DFT results

formula  space group  case  functional  remark  surface formation energy [J/m^2]
Be8Se3S5  P3m1  (11-20) surface  r2SCAN  -  0.5
SnCsTe2  P4/nmm, no. 129  (203) surface  r2SCAN+rVV10  perhaps lowered by a distortion  0.2
Ta3GaGe5  C2  (021) surface  r2SCAN  -  1.6
NiCu2SiS4  Fmm2, no. 42  (010) surface  r2SCAN  -  0.6